Computed values

We ran r2SCAN+rVV10 on one Ar atom in non-crystalline Ga$_{2}$O$_{3}$ (lowest-energy interstitial site of one cell, centre 1.49 Å from the nearest pristine host atom, shortest contact with the host Ar···O 2.67 Å, static configuration) (remark: a learned potential made the glass; bonds of the glass change) and found that its Bader charge on Ar is -0.03 e, its max. glass-atom displacement is 1.22 angstrom, its glass deformation energy E$_{def}$ is 0.79 eV and its residual network strain energy once the penetrant is removed is 0.21 eV.

We ran DFT-r2SCAN on a dangling orbital on arsenic back-bonded to two Ga atoms close to where Al$_{2}$O$_{3}$ meets the As-terminated (001) face of GaAs (0.7 Å into the GaAs from interface 1, the upper As-terminated (001) face of GaAs against Al2O3, total charge +1, reaction: As-H → bare As + H in a nearby bond) (remark: one path at one site in one model; the bonds that change differ from those named; not checked against measurements) and found that its ΔE = E$_{final}$ − E$_{initial}$ is 0.86 eV.

When an In atom (with a share of the trapped electrons; neighbours O at 2.20, 2.28 and 2.45 Å; H at 2.43 Å; nearest metal Zn at 3.08 Å; 1.79 Å from the defect) at an O vacancy holding one H (charge -1; as H on metal; the missing O was bonded to 2 In, 1 Ga and 1 Zn; nearest metals In at 1.8 Å, In at 2.2 Å, Ga at 2.4 Å, Zn at 2.8 Å and Zn at 3.4 Å) in amorphous In-Ga-Zn oxide (In:Ga:Zn = 2:1:3) is calculated with r2SCAN ΔSCF (remark: not checked against measurements; a learned potential made the glass; it may ionize in a larger cell; metals trap two of the electrons, and in HSE06 such forms are almost never as stable as charge +1; includes a lasting rearrangement of the glass; without the cell's charged background, about 0.2 eV higher per unit of positive charge), the In 3d chemical shift in binding energy, referenced to the average of all In sites in the defect-free film is -0.47 eV.

We ran DFT-PBEsol on Al$_{2}$Pt (Fm$\bar{3}$m, #225) (fluorite, sheared on the (110) plane in the [1$\bar{1}$0] direction, all other stresses relaxed to zero) (remark: past the first instability in r2SCAN) and found that its shear component of the Cauchy stress at an imposed shear strain of 14% is 4.88 GPa, its shear component of the Cauchy stress at an imposed shear strain of 17.5% is 5.95 GPa, its shear component of the Cauchy stress at an imposed shear strain of 21% is 7.23 GPa, its shear component of the Cauchy stress at an imposed shear strain of 24.5% is 8.67 GPa, its shear component of the Cauchy stress at an imposed shear strain of 28% is 10.4 GPa and its shear component of the Cauchy stress at an imposed shear strain of 31.5% is 12.3 GPa.